DFT results

Within LDA, Ga4 N3 Sb1 (space group P-43m) (remark: doubtful) is found to have a N(E) within ~0.2 eV of E_F of 0.243 states/eV per atom.
Within WC, Pt1 S1 Se1 (space group P-6m2) is found to have a N(E) within ~0.2 eV of E_F of 0.574 states/eV per atom.
SnCdO2 (space group P4/nmm) (on the lattice of SnGeO2) was studied in LDA (remark: doubtful), where its N(E) within ~0.2 eV of E_F equals 0.107 states/eV per atom.
Within r²SCAN+D3(BJ), Mo1 Nb1 Se3 Te1 (space group P3m1) (biaxially strained by +2% in the (0001) plane, cell otherwise fixed) (remark: doubtful: the average over energy may be far from the value at the Fermi level itself, and can even change the other way) is found to have a N(E) within ~0.2 eV of E_F of 0.509 states/eV per atom.
Within GGA-PBE, Ti2VCN2 (space group P-3m1) (+0.8% uniaxial strain along [0001]) (remark: doubtful) is found to have a N(E) within ~0.2 eV of E_F of 0.483 states/eV per atom, an energy relative to the unstrained structure of 0.779 meV/atom and a uniaxial stress σ (positive in tension) of 3.385 GPa.
Ag3 Au1 In1 (space group R3m) was studied in WC (remark: doubtful), where its N(E) within ~0.2 eV of E_F equals 0.325 states/eV per atom.
Within MS2, MnNiAlSn (space group F-43m) (on the lattice of MnNiGaSn) is found to have a N(E) within ~0.2 eV of E_F of 0.488 states/eV per atom, a mean Fermi speed of 4.507 10⁵ m/s, a spin polarization near the Fermi level of 6.63 % and a highest spin moment of any atom of 3.713 μ_B.
Within GGA-PBE, Li4Tl2CS (space group R-3m) is found to have a N(E) within ~0.2 eV of E_F of 0.277 states/eV per atom.